DFT results

r2SCAN gives Hg6(PF6)Te4F3 (R-3) a magnetic moment of 0.00 μB/atom.

r2SCAN+rVV10 gives GaGeO2(PO4) (#1) an average volume per atom of 12.8 Å³ per atom.